Q: What does DFT-HSE06 give for an O atom (bonded to 1 Si at 1.55 Å; 0.0 Å from the defect's centre; 0.8 Å into the amorphous SiO2 from the interface) at an O dangling bond (backed by one Si) (charge -1; 0.8 Å into the amorphous SiO2 from the interface) in a stack of SiO2 on Si(111) (model 2) (remark: one small model of the interface)?
A: The intrinsic-atomic-orbital (IAO) charge of O (ground state) is -0.96 e.